First-principles data

## CuAl2 [I4/mcm, No. 140], molybdenum atoms randomly occupying aluminum lattice sites, 18% of Al sites, equivalent to 11.9 per 100 total lattice sites, no thermal vibrations, isotropic average
r2SCAN + Kubo-Greenwood on PBEsol geometries results
remark: a cell changed shape, which a film might not allow
ρ_res: 138 μΩ·cm
residual electrical resistivity normalized by defect concentration: 12 μΩ cm per % of sites

## NiAl [Pm-3m, No. 221], silver atoms randomly occupying aluminum lattice sites, 24% of Al sites, equivalent to 11.8 per 100 total lattice sites, no thermal vibrations, isotropic average
r2SCAN + Kubo-Greenwood on PBEsol geometries results
ρ_res: 16.4 μΩ·cm
residual electrical resistivity normalized by defect concentration: 1.4 μΩ cm per % of sites

## TiSi2 [Fddd], randomly placed F atoms on Si sites, 2.9 per 100 lattice sites, or 4% of the Si sites, atoms at rest, averaged over directions
LDA + Kubo-Greenwood on PBEsol geometries results
ρ_res: 80.6 μΩ·cm
residual electrical resistivity normalized by defect concentration: 28 μΩ cm per % of sites

## Al3Sc [Pm-3m], randomly placed Ar atoms on Sc sites, 5.8 per 100 lattice sites, or 23% of the Sc sites, atoms at rest, averaged over directions
PBEsol + Kubo-Greenwood results
remark: over 15% unsure, as the sampled cells differ; many defects may have changed form on relaxing
ρ_res: 72.0 μΩ·cm
residual electrical resistivity normalized by defect concentration: 12 μΩ cm per % of sites

## TiN [Fm-3m, No. 225], molybdenum atoms randomly occupying titanium lattice sites, 6% of Ti sites, equivalent to 2.9 per 100 total lattice sites, no thermal vibrations, isotropic average
LDA + Kubo-Greenwood on PBEsol geometries results
ρ_res: 18.0 μΩ·cm
residual electrical resistivity normalized by defect concentration: 6.2 μΩ cm per % of sites

## Ni2Si [Pnma, No. 62], nickel atoms randomly occupying silicon lattice sites, 6.2 per 100 lattice sites, i.e. 19% of the Si sublattice, ferromagnetic initialization, static lattice, directionally averaged, two-current model
LDA + Kubo-Greenwood on PBEsol geometries results
remark: spin mixing could raise it
ρ_res: 77.9 μΩ·cm
residual electrical resistivity normalized by defect concentration: 12 μΩ cm per % of sites

## Ni3Al [Pm-3m], randomly placed interstitial O atoms, 12.0 per 100 lattice sites, begun with parallel moments, atoms at rest, averaged over directions, two spin channels in parallel
r2SCAN + Kubo-Greenwood on PBEsol geometries results
remark: not checked against measurements; spin mixing could raise it; any ferromagnetism of this host is weak, and may not be real; this functional tends to overestimate metals' moments
ρ_res: 150 μΩ·cm
residual electrical resistivity normalized by defect concentration: 12 μΩ cm per % of sites

## Ir [Fm-3m, No. 225], tantalum atoms randomly occupying iridium lattice sites, 5.8 defects per 100 lattice sites, static lattice, directionally averaged
r2SCAN + Kubo-Greenwood on PBEsol geometries results
remark: spin-orbit coupling, which is left out, would probably raise it
ρ_res: 18.4 μΩ·cm
residual electrical resistivity normalized by defect concentration: 3.2 μΩ cm per % of sites

## amorphous Ru45W30C25, melt-quenched, atoms at rest
PBEsol + Kubo-Greenwood results
remark: the same calculation in r2SCAN missed its lab check on glasses; some light atoms bonded to each other; a learned potential made the glass
residual dc resistivity: 140 μΩ·cm

## CoSi2 [Fm-3m, No. 225], fluorine atoms randomly occupying cobalt lattice sites, 36% of Co sites, equivalent to 12.1 per 100 total lattice sites, no thermal vibrations, isotropic average
LDA + Kubo-Greenwood on PBEsol geometries results
remark: the true value may be far higher, owing to localization; the lattice partly rebuilt itself on relaxing; a cell changed shape, which a film might not allow
ρ_res: 345 μΩ·cm
residual electrical resistivity normalized by defect concentration: 29 μΩ cm per % of sites

## NiSi [Pnma], randomly placed Sb atoms on Si sites, 12.0 per 100 lattice sites, or 24% of the Si sites, atoms at rest, averaged over directions
LDA + Kubo-Greenwood on PBEsol geometries results
remark: a cell changed shape, which a film might not allow
ρ_res: 50.3 μΩ·cm
residual electrical resistivity normalized by defect concentration: 4.2 μΩ cm per % of sites

## VSi2 [P6_222, No. 180], anti-site disordering, Bragg–Williams S = 0.76 (1 perfect order, 0 complete disorder), ferromagnetic initial moments, no thermal vibrations, orientationally averaged, spin-up and spin-down channels conducting in parallel
LDA + Kubo-Greenwood on PBEsol geometries results
remark: not checked against measurements; spin mixing could raise it; the host has few or slow carriers, so it may be off severalfold
ρ_res: 206 μΩ·cm

## CuAl [C2/m, No. 12], nitrogen atoms randomly occupying copper lattice sites, 12% of Cu sites, equivalent to 6.0 per 100 total lattice sites, no thermal vibrations, isotropic average
r2SCAN + Kubo-Greenwood on PBEsol geometries results
remark: the lattice partly rebuilt itself on relaxing
ρ_res: 103 μΩ·cm
residual electrical resistivity normalized by defect concentration: 17 μΩ cm per % of sites

## TiSi [Pnma, No. 62], randomly distributed Si vacancies, 12.0 per 100 lattice sites, i.e. 24% of the Si sublattice, ferromagnetic initialization, static lattice, directionally averaged, two-current model
PBEsol + Kubo-Greenwood results
remark: spin mixing could raise it; may be somewhat high, as the method gives the perfect crystal a resistivity too; the host has few or slow carriers, so it may be off severalfold; the lattice partly rebuilt itself on relaxing; a cell changed shape, which a film might not allow; not fully relaxed; relaxed without spin
ρ_res: 179 μΩ·cm
residual electrical resistivity normalized by defect concentration: 15 μΩ cm per % of sites

## ZrN [Fm-3m, No. 225], titanium atoms randomly occupying zirconium lattice sites, 24% of Zr sites, equivalent to 12.0 per 100 total lattice sites, no thermal vibrations, isotropic average
PBEsol + Kubo-Greenwood results
ρ_res: 4.6 μΩ·cm
residual electrical resistivity normalized by defect concentration: 0.38 μΩ cm per % of sites

## Ru2Al3 [I4/mmm, No. 139], anti-site disordering, Bragg–Williams S = 0.90 (1 perfect order, 0 complete disorder), ferromagnetic initial moments, no thermal vibrations, orientationally averaged, spin-up and spin-down channels conducting in parallel
LDA + Kubo-Greenwood on PBEsol geometries results
remark: not checked against measurements; spin mixing could raise it; relaxed without spin
ρ_res: 203 μΩ·cm